Simulation summary

Task: estimate the DFT-PBE result for the chalcopyrite silver indium selenide(110) surface (8.8 Å thick film).
Answer: surface energy γ 0.27 J m⁻²

Q: What does WC give for the monoclinic GaAlSb2(010) surface (Cm, No. 8) (5.6 Å thick film) (remark: doubtful: it includes the strain energy of another functional's geometry)?
A: The surface energy γ is 0.33 J m⁻².

Task: estimate the DFT-PBEsol result for the (100) surface of LaCuOS (P4/nmm) (5.9 Å film).
Answer: surface energy γ 0.92 J m⁻²

Q: What does DFT-PBE give for the rock-salt nickel oxide(001) surface (8.2 Å thick film) (remark: doubtful: it includes the strain energy of another functional's geometry)?
A: The surface energy γ is 0.10 J m⁻².

Q: What does MACE-MPA-0+D3(BJ) (machine-learned potential) give for the (11-20) surface of Li4PCl (R-3m) (6.3 Å film)?
A: The surface energy γ is 0.64 J m⁻².

Q: What does DFT-PBE give for the orthorhombic ZrTi3O8(010) surface (Cmmm, No. 65) (10.0 Å thick film)?
A: The surface energy γ is 0.72 J m⁻².

Q: What does MACE-MPA-0 (machine-learned potential) give for the (100) surface of tetragonal iridium oxide (IrO2) (P42/mnm, No. 136) (4.5 Å thick film)?
A: The surface energy γ is 1.62 J m⁻².

Task: estimate the PET-MAD-S 1.6 (machine-learned potential) result for the hexagonal Ba2Ag2PBi(11-20) surface (P-6m2, No. 187) (9.4 Å thick film).
Answer: surface energy γ 0.65 J m⁻²

Q: What does SevenNet-l3i5 (machine-learned potential) give for the (0001) surface of rhombohedral lutetium oxyfluoride (LuOF) (R-3m, No. 166) (18.6 Å thick film)?
A: The surface energy γ is 1.14 J m⁻².

Task: estimate the PET-MAD-S 1.6 (machine-learned potential) result for the (001) surface of cubic iron (Fe) (Fm-3m, No. 225) (5.1 Å thick film).
Answer: surface energy γ 3.81 J m⁻²
In experiments on Fe (phase not stated), the mean surface energy is 1.95 J/m² (crystal-vapor).

Q: What does EAM (force field) give for the bcc tantalum(001) surface (6.6 Å thick film)?
A: The surface energy γ is 2.03 J m⁻².
In the lab, Ta (bcc, Im-3m) shows a mean surface energy of 2.9 J/m² (value for 0 K).

Q: What does SevenNet-0+D3(BJ) (machine-learned potential) give for the (11-20) surface of O3-NaRhO2 (R-3m) (9.4 Å film)?
A: The surface energy γ is 1.48 J m⁻².

Task: estimate the DFT (LDA) result for the (10-10) surface of Ag3In (P-3m1) (5.2 Å film).
Answer: surface energy γ 0.91 J m⁻²

Task: estimate the DFT-PBEsol result for the tetragonal MnFe2Co(110) surface (P4mm, No. 99) (3.9 Å thick film).
Answer: surface energy γ 2.94 J m⁻²

Task: estimate the PET-OMAD-S (machine-learned potential) result for the trigonal TiMoC(11-20) surface (P3m1, No. 156) (4.5 Å thick film).
Answer: surface energy γ 3.25 J m⁻²

Q: What does DFT (LDA) give for the monoclinic RbAgHfTe3(010) surface (P21/m, No. 11) (6.3 Å thick film) (remark: doubtful: it includes the strain energy of another functional's geometry)?
A: The surface energy γ is 0.60 J m⁻².